{"formula": "YGa3Al2 (10-10)", "sg": "P-3m1", "case": "7.8 Å slab", "xc": "HSE12", "remark": "doubtful: it includes the strain energy of another functional's geometry", "surface energy [J/m²]": 1.0}